First-principles data

V<sub>2</sub>CrC<sub>2</sub> in Cmc2<sub>1</sub>, #36 by MS-B86bl -> near-Fermi-level density of states (DOS, window half-width ≈ 0.2 eV) 0.644 states/eV per atom
Hf<sub>5</sub>TaAg<sub>2</sub> in P-4m2, #115, +2.4% uniaxial strain along [001], other dimensions held by r2SCAN+SOC -> near-Fermi-level density of states (DOS, window half-width ≈ 0.2 eV) 0.882 states/eV per atom
Co<sub>2</sub>PtCu<sub>4</sub> in P1, #1 by BEEF-vdW -> near-Fermi-level density of states (DOS, window half-width ≈ 0.2 eV) 0.823 states/eV per atom, spin polarisation near the Fermi level -62.27 %, max. atomic spin moment m<sub>s</sub> 1.690 μB
Pt<sub>7</sub>Cu in Fm-3m, #225, +3% biaxial strain in the (001) plane, other dimensions held by rMS-RPBEl -> near-Fermi-level density of states (DOS, window half-width ≈ 0.2 eV) 1.328 states/eV per atom
WPd<sub>3</sub> in P4/mmm, #123 by PBEsol+SOC -> near-Fermi-level density of states (DOS, window half-width ≈ 0.2 eV) 0.801 states/eV per atom
CrNiSn in F-43m, #216 by PBEsol+SOC (remark: not the ground state) -> near-Fermi-level density of states (DOS, window half-width ≈ 0.2 eV) 1.149 states/eV per atom, max. atomic spin moment m<sub>s</sub> 2.266 μB, max. abs. orbital moment on a single atom 0.026 μB
Au<sub>2</sub>Al in C2/c, #15 by DFT-PBEsol -> near-Fermi-level density of states (DOS, window half-width ≈ 0.2 eV) 0.263 states/eV per atom
MnTiSb<sub>2</sub> in P-3m1, #164, on the lattice of MnHfSb2 by DFT-PBEsol -> near-Fermi-level density of states (DOS, window half-width ≈ 0.2 eV) 0.745 states/eV per atom, mean carrier speed at the Fermi energy 3.413 10⁵ m/s, spin polarisation near the Fermi level 5.40 %, VRH shear modulus G 41.03 GPa, E<sub>Hill</sub> 100.4 GPa, elastic tensor component C<sub>11</sub> 96.59 GPa
Ti<sub>5</sub>Al in Cmmm, #65, -0.8% biaxial strain in the (001) plane by v2-sregTM (remark: doubtful: the average over energy may be far from the value at the Fermi level itself, and can even change the other way) -> near-Fermi-level density of states (DOS, window half-width ≈ 0.2 eV) 1.252 states/eV per atom
WPbS2Se2 in P3m1, on the lattice of WSnS2Se2 by r2SCAN+rVV10 -> near-Fermi-level density of states (DOS, window half-width ≈ 0.2 eV) 0.302 states/eV per atom
BaMgAgGa in R3m, +3.6% uniaxial strain along [0001], other dimensions held by DFT (LDA) -> near-Fermi-level density of states (DOS, window half-width ≈ 0.2 eV) 0.650 states/eV per atom, mean carrier speed at the Fermi energy 3.699 10⁵ m/s
γ-ZrH by rSCAN -> near-Fermi-level density of states (DOS, window half-width ≈ 0.2 eV) 0.447 states/eV per atom
CrFeH in Pmma, #51, +1.5% biaxial strain in the (100) plane by LAK -> near-Fermi-level density of states (DOS, window half-width ≈ 0.2 eV) 0.727 states/eV per atom
V<sub>2</sub>MoGe<sub>2</sub> in P4/mbm, #127 by DFT-HSE06 -> near-Fermi-level density of states (DOS, window half-width ≈ 0.2 eV) 0.529 states/eV per atom, VRH shear modulus G 105.2 GPa, E<sub>Hill</sub> 269.5 GPa, elastic tensor component C<sub>11</sub> 342.9 GPa, elastic tensor component C<sub>12</sub> 195.6 GPa, elastic tensor component C<sub>13</sub> 123.9 GPa
RuNi<sub>6</sub>Ag<sub>3</sub> in P3m1, #156 by DFT-r2SCAN -> near-Fermi-level density of states (DOS, window half-width ≈ 0.2 eV) 0.913 states/eV per atom, spin polarisation near the Fermi level -42.23 %, max. atomic spin moment m<sub>s</sub> 0.837 μB
Hf<sub>4</sub>PtPd in P4/mmm, #123, +1.5% biaxial strain in the (001) plane by SCAN -> near-Fermi-level density of states (DOS, window half-width ≈ 0.2 eV) 0.510 states/eV per atom
PuGa<sub>2</sub> in P6/mmm, #191, +2.25% biaxial strain in the (11-20) plane by DFT (LDA) -> near-Fermi-level density of states (DOS, window half-width ≈ 0.2 eV) 2.455 states/eV per atom, mean carrier speed at the Fermi energy 1.219 10⁵ m/s, spin polarisation near the Fermi level 73.12 %, max. atomic spin moment m<sub>s</sub> 5.135 μB
MoTe<sub>2</sub>, 2D sheet, +3.2% biaxial strain in its plane by AM05 (remark: doubtful: the average over energy may be far from the value at the Fermi level itself, and can even change the other way) -> near-Fermi-level density of states (DOS, window half-width ≈ 0.2 eV) 0.238 states/eV per atom
Ta<sub>3</sub>CoPd<sub>2</sub>Ge<sub>3</sub> in Amm2, #38 by WC -> near-Fermi-level density of states (DOS, window half-width ≈ 0.2 eV) 0.736 states/eV per atom
Ru<sub>2</sub>RhNi<sub>2</sub>Ga<sub>5</sub> in R-3m, #166 by r2SCAN-L -> near-Fermi-level density of states (DOS, window half-width ≈ 0.2 eV) 0.417 states/eV per atom
Nb4VCo5 in P4/mmm by DFT-PBEsol -> near-Fermi-level density of states (DOS, window half-width ≈ 0.2 eV) 1.094 states/eV per atom
TiNb<sub>3</sub>Ga<sub>4</sub> in Pmm2, #25, +2% biaxial strain in the (001) plane by r2SCAN+SOC -> near-Fermi-level density of states (DOS, window half-width ≈ 0.2 eV) 0.425 states/eV per atom
AgCuS<sub>6</sub> in C2/m, #12 by r2SCAN+rVV10 -> near-Fermi-level density of states (DOS, window half-width ≈ 0.2 eV) 0.333 states/eV per atom
Ti<sub>5</sub>Pb in Cmmm, #65, +1% biaxial strain in the (001) plane by DFT-r2SCAN -> near-Fermi-level density of states (DOS, window half-width ≈ 0.2 eV) 1.095 states/eV per atom, strain energy 0.844 meV/atom, average in-plane stress (tensile positive) 1.152 GPa
SrAuBi in P-6m2, #187 by DFT-r2SCAN -> near-Fermi-level density of states (DOS, window half-width ≈ 0.2 eV) 0.223 states/eV per atom, mean carrier speed at the Fermi energy 3.918 10⁵ m/s, VRH shear modulus G 19.74 GPa, E<sub>Hill</sub> 51.97 GPa, elastic tensor component C<sub>11</sub> 105.6 GPa, elastic tensor component C<sub>12</sub> 63.90 GPa
LaBi in P4/mmm, #123 by DFT-HSE06 (remark: doubtful) -> near-Fermi-level density of states (DOS, window half-width ≈ 0.2 eV) 0.462 states/eV per atom, mean carrier speed at the Fermi energy 2.406 10⁵ m/s
Ca<sub>2</sub>CoZnO<sub>6</sub> in C2/m, #12 by DFT (LDA) -> near-Fermi-level density of states (DOS, window half-width ≈ 0.2 eV) 0.583 states/eV per atom, spin polarisation near the Fermi level -91.20 %, max. atomic spin moment m<sub>s</sub> 1.410 μB
Sn<sub>7</sub>Te in Fm-3m, #225 by DFT-r2SCAN -> near-Fermi-level density of states (DOS, window half-width ≈ 0.2 eV) 0.622 states/eV per atom, elastic tensor component C<sub>11</sub> 41.89 GPa, elastic tensor component C<sub>12</sub> 50.66 GPa, elastic tensor component C<sub>44</sub> 10.36 GPa
Ni<sub>2</sub>AuCuSn<sub>4</sub> in P-3m1, #164 by DFT (LDA) -> near-Fermi-level density of states (DOS, window half-width ≈ 0.2 eV) 0.422 states/eV per atom
Co<sub>3</sub>Cu<sub>3</sub>Sb<sub>2</sub> in Amm2, #38 by DFT-PBEsol -> near-Fermi-level density of states (DOS, window half-width ≈ 0.2 eV) 0.928 states/eV per atom, spin polarisation near the Fermi level -33.96 %, max. atomic spin moment m<sub>s</sub> 0.960 μB
Ti<sub>2</sub>Rh in I4/mmm, #139 by DFT-PBEsol -> near-Fermi-level density of states (DOS, window half-width ≈ 0.2 eV) 0.476 states/eV per atom, mean carrier speed at the Fermi energy 4.112 10⁵ m/s
β-MoGe<sub>2</sub>, +3% uniaxial strain along [100], other dimensions held by DFT-r2SCAN -> near-Fermi-level density of states (DOS, window half-width ≈ 0.2 eV) 0.167 states/eV per atom, mean carrier speed at the Fermi energy 3.864 10⁵ m/s, strain energy 13.15 meV/atom, uniaxial stress (tension positive) 9.278 GPa